Computed values

formula; system; functional; remark; reactive adsorption energy from the gas (negative if exothermic) [eV]
atomic N adsorbed on hydroxylated anatase TiO2(001), with 4.7 terminal OH per nm²; coverage 0.78 per nm², reacted: NH (with H from the surface, on O and Ti); ωB97M-V//r²SCAN+rVV10; "not checked against measurements; the real surface's reconstruction is left out; other products may be lower"; -1.89
O3 on mono-H-terminated Ge(100)-(2×1), both dimer atoms carrying one H each; coverage 0.78 per nm², reacted: O3H (with H from the surface, on Ge); ωB97M-V//r²SCAN+rVV10; "not checked against measurements; other products may be lower"; -3.11